{"formula": "amorphous InGaZnO4 of low density (4.75 g/cm³)", "case": "In atom (neighbours O at 2.05, 2.09, 2.10 and 2.16 Å; H at 2.25 Å; nearest metal Ga at 3.23 Å; 2.25 Å from the defect) at an O vacancy holding one H (charge 0; as H on metal; the missing O was bonded to 2 In and 1 Ga; nearest metals Ga at 1.6 Å, In at 2.3 Å, In at 3.2 Å, Ga at 3.3 Å and In at 3.6 Å)", "xc": "r2SCAN", "remark": "a learned potential made the glass; this form is never the stable one in HSE06", "integrated s spin density within the atom's PAW sphere [electrons]": 0.010, "p-orbital spin population in the atom's PAW sphere [electrons]": 0.006, "d-orbital spin population in the atom's PAW sphere [electrons]": 0.001}
{"formula": "amorphous Ga-Zn oxide (Ga:Zn = 1:1)", "case": "H atom (neighbours Ga at 1.61 Å (which has 3 O), Zn at 1.68 Å (3 O); nearest O at 2.57 and 2.73 Å) at an O vacancy holding one H (charge 0; as H on metal; the missing O was bonded to 2 Ga and 1 Zn; nearest metals Ga at 1.6 Å, Ga at 2.0 Å, Zn at 2.2 Å, Ga at 3.3 Å and Ga at 3.5 Å)", "xc": "r2SCAN", "remark": "not checked against measurements; a learned potential made the glass; it may ionize in a larger cell; this form is never the stable one in HSE06", "isotropic hyperfine coupling a_iso(¹H) [MHz]": 82.7, "smallest-magnitude eigenvalue of the ¹H hyperfine matrix [MHz]": 75.9, "middle eigenvalue of the ¹H hyperfine matrix (ordered by magnitude) [MHz]": 76.7, "principal hyperfine parameter A_ii of ¹H (largest in magnitude) [MHz]": 95.6}
{"formula": "the second transition state in the aqueous cleavage of the B-F bond of [B(OH)3-F]⁻ by water (helped by HF)", "case": "3 further explicit waters, etchant at 1 mol/L, dissociative path; at this point: 2 H transfers", "xc": "ωB97M-V/SMD//B3LYP-D4", "central B atomic charge (IAO) [e]": 0.96, "IAO charge q(F) of the leaving atom [e]": -0.70}
{"formula": "Mo_6 on β-Si3N4(10-10) (4.5 NH2 nm⁻² and 4.5 NH nm⁻²)", "case": "lowest flat-lying form", "xc": "r2SCAN+rVV10", "remark": "a lower flat form between the capping groups may have been missed", "shortest intracluster Mo–Mo distance [angstrom]": 2.14, "shortest bond length to surface N [angstrom]": 2.26, "net atomic charge summed over the cluster, Bader method [e]": 0.14, "cluster net spin magnetic moment from Hirshfeld analysis [μ_B]": 0.1, "cluster–support adhesion energy, E_adh (gas-phase cluster fixed in the adsorbed geometry as reference, positive for binding) [eV]": 3.86}
{"formula": "clean (0001) surface of ruthenium", "case": "methoxo(methyl)bis(methylcyclopentadienyl)hafnium adsorbed on a full inhibitor layer of bis(dimethylamino)dimethylsilane (bound by SiMe2(NMe2)2 → SiC6H17N2* + ½ H2; 1.9 per nm²), 1.57 nm² cell", "xc": "transition-state theory on r2SCAN+rVV10", "remark": "not checked against measurements; with estimated vibrations", "activation energy for molecular desorption from the Arrhenius equation at 250 °C [eV]": 0.71, "log10 of the pre-exponential for desorption of the adsorbed molecule without reaction, in s⁻¹, at 250 °C": 18.8, "log10 of the molecular desorption rate constant in s⁻¹ at 150 °C": 10.3, "log10 of the molecular desorption rate constant in s⁻¹ at 250 °C": 12.0, "log10 of the molecular desorption rate constant in s⁻¹ at 350 °C": 13.0}
{"formula": "SnCl2 adsorbed on α-cristobalite SiO2(101) with 4.9 single silanols per nm²", "case": "coverage 0.61 per nm², intact", "xc": "rev-vdW-DF2//r2SCAN+rVV10", "remark": "the same calculation in r2SCAN+rVV10 missed its lab check", "binding energy to the surface (negative if bound) [eV]": -0.96}
{"formula": "diamond cubic Si", "sg": "Fd-3m", "case": "nitrogen–aluminum complex (N_Si–Al_Si), charge -1, spin 1/2, about Cs symmetry, nucleus: Si with 3 Si at 2.33 Å, with the most spin", "xc": "PBEsol on HSE06 geometries", "spin density integrated over the atom's Voronoi cell [electrons]": 0.396}
{"formula": "gaseous ReO(NMe2)⁺", "case": "quartet, cation of: (dimethylamido)oxorhenium", "xc": "ωB97X-D3(BJ)", "Re Hirshfeld charge [e]": 0.84, "O Hirshfeld charge [e]": -0.20, "Hirshfeld group charge q(NMe₂) [e]": 0.36, "net Hirshfeld spin population at the Re site": 2.71, "net Hirshfeld spin population at the O site": 0.16, "Hirshfeld spin pop. on NMe2": 0.13}
{"formula": "(0001) surface of GaN, three quarters of its topmost gallium atoms capped by OH and the remainder by H2O, following adsorption of 1.9 HCl per square nanometer", "case": "1.05 nm² cell", "xc": "r2SCAN+rVV10", "remark": "a rebuilt layer, which a real surface needn't reach; from a provisional projection; the polar slab has an unscreened field; the starting surface has a lower form", "avg. ICOHP (N–Ga back bonds, intact), before modification, surface N binding 1 added H [eV]": -5.75, "final-state average ICOHP of the unbroken back bonds to Ga of surface N atoms having 1 added H neighbours [eV]": -5.59}
{"formula": "amorphous HfO2 with 6.7 × 10¹⁴ OH cm⁻² originally, after conversion of 6.7 × 10¹⁴ cm⁻² of them to F", "case": "1.20 nm² cell", "xc": "r2SCAN+rVV10", "remark": "a rebuilt layer, which a real surface needn't reach; from a provisional projection; one patch of a glass that a learned potential made", "mean F-Hf ICOHP for added F bonded to 2 Hf [eV]": -3.98, "ICOBI-derived mean bond order of F–Hf bonds formed by added F having 2 Hf in the first coordination shell": 0.41}
{"formula": "an isolated pair of neutral Rb and Cs atoms", "case": "lowest electronic state found, spin-unrestricted", "xc": "scalar-relativistic r2SCAN", "number of unpaired electrons (n_α − n_β) at r = 0.35 Å": 2, "number of unpaired electrons (n_α − n_β) at r = 0.4 Å": 2, "number of unpaired electrons (n_α − n_β) at r = 0.45 Å": 0.00, "number of unpaired electrons (n_α − n_β) at r = 0.5 Å": 2, "number of unpaired electrons (n_α − n_β) at r = 0.7 Å": 0.00, "number of unpaired electrons (n_α − n_β) at r = 0.8 Å": 0.00}
{"formula": "3-atom Pd cluster on hydroxylated α-Al2O3(0001), with 15.3 bridging OH per nm²", "case": "lowest heaped or upright form", "xc": "r2SCAN+rVV10", "shortest intracluster Pd–Pd distance [angstrom]": 2.44, "shortest bond length to surface H [angstrom]": 2.17, "net atomic charge summed over the cluster, Bader method [e]": -0.04, "cluster net spin magnetic moment from Hirshfeld analysis [μ_B]": 0.1, "cluster–support adhesion energy, E_adh (gas-phase cluster fixed in the adsorbed geometry as reference, positive for binding) [eV]": 1.91}
{"formula": "amorphous In-Ga-O with In:Ga = 1:5", "case": "In atom (with a share of the trapped electrons; neighbours O at 2.11, 2.17, 2.28, 2.28 and 2.46 Å; nearest metal Ga at 2.81 Å; 2.15 Å from the defect) at an O vacancy (charge 0; the missing O was bonded to 1 In and 3 Ga; nearest metals Ga at 1.3 Å, In at 2.2 Å, Ga at 2.4 Å, Ga at 3.0 Å and In at 3.5 Å)", "xc": "HSE06 on r2SCAN geometries", "remark": "such values missed their lab check, which had only other elements; a learned potential made the glass", "¹¹⁵In quadrupolar coupling constant C_Q [MHz]": 266, "quadrupole asymmetry parameter η": 0.51}
{"formula": "diamond-cubic Ge", "sg": "Fd-3m", "case": "N on Ge's site next to a vacancy of Ge, net spin 1 μB at charge 0 and 0 μB at charge -1", "xc": "HSE06", "remark": "the spin is unsure; depends on the cell's size; from an extrapolated curve; such barriers missed their lab check, and real ones can be far lower", "classical hole capture barrier at charge -1 from the configuration coordinate diagram [eV]": 0.02}
{"formula": "Be-doped GaAs (F-43m, 8.1×10²⁰ cm⁻³, 3.7% of Ga sites substituted)", "case": "periodic array of neutral dopants, at the undoped r2SCAN lattice, no spin-orbit coupling", "xc": "LAK on r2SCAN geometries", "remark": "not checked against measurements", "band velocity at the Fermi surface normalized to the undoped band's (corrected for the dopant array's band folding)": 0.99, "spectral weight retained by the unfolded band at E_F [%]": 99, "contribution of beryllium orbitals to the band on the Fermi surface (FS) [%]": 0.9, "contribution of the replaced host atom to the band at the Fermi surface before doping [%]": 1.1}
{"formula": "coherently strained Ag monolayer on Mo(110)", "xc": "r2SCAN+rVV10", "remark": "the clean slab's structure differs between functionals; the added element's arrangement is assumed", "work function Φ [eV]": 4.49}